Simulation summary

MgCu₂WO₆ in R3
functional: PET-OMat-S (machine-learned potential)
bulk modulus B_0: 137 GPa